Simulation summary

| compound | symmetry | system | method | remark | result |
|---|---|---|---|---|---|
| WC-type tantalum monocarbide | - | - | PBE | - | electronic density of states near the Fermi level (within about 0.2 eV) 0.805 states/eV per atom; mean Fermi velocity ⟨vF⟩ 3.726 10⁵ m/s |
| rhombohedral Ti4C3N | R-3m, #166 | - | PBEsol | - | electronic density of states near the Fermi level (within about 0.2 eV) 0.210 states/eV per atom |
| PdNiSi2 | Pmn21 | (100) surface, 5.1 Å film | PBEsol | doubtful | electronic density of states near the Fermi level (within about 0.2 eV) 0.388 states/eV per atom |
| B2 AlIr | - | (110) surface plane, t_film = 10.6 Å | LDA | - | electronic density of states near the Fermi level (within about 0.2 eV) 0.325 states/eV per atom |
| Co | - | (0001) film, about 14 Å thick, with Fe for the outermost Co | vdW-DF-C09 | - | electronic density of states near the Fermi level (within about 0.2 eV) 1.107 states/eV per atom; spin polarisation near the Fermi level -58.75 %; highest spin magnetic moment among all atomic sites 2.553 Bohr magnetons |
| orthorhombic NiZrSi2 | Pmn2_1, #31 | (100) surface plane, t_film = 3.8 Å | optB86b-vdW | doubtful | electronic density of states near the Fermi level (within about 0.2 eV) 0.423 states/eV per atom |
| 2H-tantalum(IV) sulfide | P6_3/mmc, #194 | - | LDA | - | electronic density of states near the Fermi level (within about 0.2 eV) 0.751 states/eV per atom |
| NbAsP | - | (100) film, about 8 Å thick (on the ordered crystal's own axes), with Si for the outermost As | PBEsol | - | electronic density of states near the Fermi level (within about 0.2 eV) 0.452 states/eV per atom |
| orthorhombic NbScSi4 | F222, #22 | - | PBE | - | electronic density of states near the Fermi level (within about 0.2 eV) 0.349 states/eV per atom |
| rhombohedral ordered In0.5Al0.5Bi | R-3m, #166 | - | PBE | - | electronic density of states near the Fermi level (within about 0.2 eV) 0.615 states/eV per atom |
| metallic lead (Pb) | - | (0001)-cut slab, approx. thickness 15 Å, Ge instead of the outermost Pb | LDA | - | electronic density of states near the Fermi level (within about 0.2 eV) 0.549 states/eV per atom |
| orthorhombic MnCoAs2 | Pmn2_1, #31 | - | PBE | - | electronic density of states near the Fermi level (within about 0.2 eV) 0.858 states/eV per atom; spin polarisation near the Fermi level -59.39 %; highest spin magnetic moment among all atomic sites 1.600 Bohr magnetons |
| hexagonal niobium(IV) carbide (NbC) | P6_3/mmc, #194 | - | AM05 | - | electronic density of states near the Fermi level (within about 0.2 eV) 0.491 states/eV per atom |
| tetragonal SnCuO2 | P4mm, #99 | - | LDA+U | - | electronic density of states near the Fermi level (within about 0.2 eV) 0.432 states/eV per atom; mean Fermi velocity ⟨vF⟩ 3.347 10⁵ m/s |
| trigonal FeMnTe2 | P-3m1, #164 | (10-10) surface plane, t_film = 14.1 Å | PBEsol | doubtful | electronic density of states near the Fermi level (within about 0.2 eV) 0.735 states/eV per atom; spin polarisation near the Fermi level -9.54 % |
| TiMoN | I41md | (110) surface, 7.4 Å film | optB88-vdW | - | electronic density of states near the Fermi level (within about 0.2 eV) 0.930 states/eV per atom |
| orthorhombic CdAg2 | Immm, #71 | (001) surface plane, t_film = 4.5 Å | PBE | - | electronic density of states near the Fermi level (within about 0.2 eV) 0.326 states/eV per atom |
| orthorhombic Co3Ir | Cmc2_1, #36 | (110) surface plane, t_film = 4.4 Å | PBE | - | electronic density of states near the Fermi level (within about 0.2 eV) 1.295 states/eV per atom; spin polarisation near the Fermi level -65.92 %; highest spin magnetic moment among all atomic sites 1.942 Bohr magnetons |
| orthorhombic ordered W0.6Mo0.4 | Fmmm, #69 | (010) surface plane, t_film = 6.7 Å | optB88-vdW | - | electronic density of states near the Fermi level (within about 0.2 eV) 0.888 states/eV per atom |
| tetragonal dizirconium silicide (Zr2Si) | I4/mcm, #140 | (101) surface plane, t_film = 8.2 Å | PBE | - | electronic density of states near the Fermi level (within about 0.2 eV) 0.876 states/eV per atom |
| rock-salt titanium mononitride | - | (110) surface plane, t_film = 4.5 Å | PBEsol | - | electronic density of states near the Fermi level (within about 0.2 eV) 0.545 states/eV per atom |
| tetragonal Ru2YSi2 | I4/mmm, #139 | - | PBEsol | - | electronic density of states near the Fermi level (within about 0.2 eV) 0.507 states/eV per atom |
| tetragonal MnBaGe | P4/nmm, #129 | (100) surface plane, t_film = 7.9 Å | PBE | doubtful: this method may have relaxed the cell to another structure than the given one | electronic density of states near the Fermi level (within about 0.2 eV) 0.618 states/eV per atom; spin polarisation near the Fermi level 6.44 %; highest spin magnetic moment among all atomic sites 2.624 Bohr magnetons |
| monoclinic NbTaSe2Te2 | Cm, #8 | 2D form, 1 ML | PBE+D3(BJ) | - | electronic density of states near the Fermi level (within about 0.2 eV) 0.847 states/eV per atom |
| fcc titanium | - | (001) surface plane, t_film = 14.2 Å | r2SCAN | - | electronic density of states near the Fermi level (within about 0.2 eV) 1.837 states/eV per atom |
| monoclinic Al2PtCo | P2_1, #4 | (001) surface plane, t_film = 9.4 Å | PBEsol | - | electronic density of states near the Fermi level (within about 0.2 eV) 0.642 states/eV per atom; highest spin magnetic moment among all atomic sites 0.000 Bohr magnetons |
| HfTiSi2 | - | (010) film, about 10 Å thick (on the ordered crystal's own axes), with Zr for the outermost Hf | PBE | - | electronic density of states near the Fermi level (within about 0.2 eV) 0.640 states/eV per atom; spin polarisation near the Fermi level -5.75 %; highest spin magnetic moment among all atomic sites 0.150 Bohr magnetons |
| InSc2 | - | (10-10)-cut slab, around 9 Å in thickness | revPBE | - | electronic density of states near the Fermi level (within about 0.2 eV) 0.918 states/eV per atom |
| orthorhombic MoTi | Cmmm, #65 | (010) surface plane, t_film = 6.9 Å | revPBE | - | electronic density of states near the Fermi level (within about 0.2 eV) 1.333 states/eV per atom |
| cubic nickel diarsenide (NiAs2) | Fm-3m, #225 | (111) surface plane, t_film = 13.4 Å | PBEsol | - | electronic density of states near the Fermi level (within about 0.2 eV) 0.459 states/eV per atom |
| Pt2GeSi | Pmn21 | (100) surface, 3.6 Å film | PBEsol | doubtful | electronic density of states near the Fermi level (within about 0.2 eV) 0.471 states/eV per atom |
| trigonal In3Ag2 | P-3m1, #164 | - | LDA | - | electronic density of states near the Fermi level (within about 0.2 eV) 0.400 states/eV per atom |